At the HISS level, V_In-F_i in c-indium sesquioxide (on the In site with 6 O neighbours at a mean 2.19 Å, net spin 2 μB at charge 0 and 1 μB at charge -1) (remark: the same atoms are lower as another defect; one charge is never the lowest (negative U); the host also self-traps holes; from an extrapolated curve; such barriers missed their lab check, and real ones can be far lower) shows a height of the crossing point above the initial-state minimum in the configuration coordinate diagram, hole capture at q = -1 of 0.14 eV and an E_b (Marcus), hole capture, q = -1 of 0.07 eV.
At the HISS level, Sr_Hf in ferroelectric orthorhombic hafnium dioxide (net spin 1 μB at charge -1 and 0 μB at charge -2) (remark: one charge is never the lowest (negative U); from an extrapolated curve; such barriers missed their lab check, and real ones can be far lower) shows a height of the crossing point above the initial-state minimum in the configuration coordinate diagram, hole capture at q = -2 of 0.00 eV.
According to hybrid DFT (HSE06), Ti_La in hexagonal lanthanum(III) oxide (net spin 0 μB at charge +1 and 1 μB at charge 0) (remark: from an extrapolated curve; such barriers missed their lab check, and real ones can be far lower) has a ΔE_b for electron capture, q = +1 (classical, from potential energy curves along the configuration coordinate) of 0.01 eV and a non-radiative electron-capture barrier by Marcus theory, starting from charge state +1 of 0.02 eV.
According to hybrid DFT (HSE06), N_O in anatase titania (net spin 1 μB at charge +6 and 0 μB at charge +5, in a metastable form at charge +5) (remark: it has rearranged away from the named sites; one charge is never the lowest (negative U); an unsure charge correction; the host also self-traps holes; such barriers missed their lab check, and real ones can be far lower) has a height of the crossing point above the initial-state minimum in the configuration coordinate diagram, hole capture at q = +5 of 0.00 eV and an E_b (Marcus), hole capture, q = +5 of 0.00 eV.
According to hybrid DFT (HSE06), Ti_Al-H_i in wurtzite aluminum nitride (net spin 0 μB at charge +2 and 1 μB at charge +1, in a metastable form at charge +2) (remark: one charge is never the lowest (negative U); the pair isn't bound at some charges; from an extrapolated curve; such barriers missed their lab check, and real ones can be far lower) has a ΔE_b for electron capture, q = +2 (classical, from potential energy curves along the configuration coordinate) of 1.48 eV.
At the HISS level, Co_Al in α-aluminium oxide (R-3c, #167) (net spin 3 μB at charge -1 and 2 μB at charge -2) (remark: such barriers missed their lab check, and real ones can be far lower) shows a ΔE_b for electron capture, q = -1 (classical, from potential energy curves along the configuration coordinate) of 0.19 eV and a non-radiative electron-capture barrier by Marcus theory, starting from charge state -1 of 0.17 eV.
At the HISS level, Na_Ga in zincblende gallium(III) arsenide (net spin 1 μB at charge -1 and 0 μB at charge -2) (remark: from an extrapolated curve; such barriers missed their lab check, and real ones can be far lower) shows a height of the crossing point above the initial-state minimum in the configuration coordinate diagram, hole capture at q = -2 of 0.14 eV and an E_b (Marcus), hole capture, q = -2 of 0.10 eV.
According to DD-r2SCAN, Al_Si-Si_N in β-silicon nitride (P63/m, #176) (on the N site with 3 Si neighbours at a mean 1.73 Å, net spin 1 μB at charge +1 and 0 μB at charge 0) (remark: one charge is never the lowest (negative U); the pair isn't bound at some charges; such barriers missed their lab check, and real ones can be far lower) has a height of the crossing point above the initial-state minimum in the configuration coordinate diagram, hole capture at q = 0 of 0.80 eV and an E_b (Marcus), hole capture, q = 0 of 0.40 eV.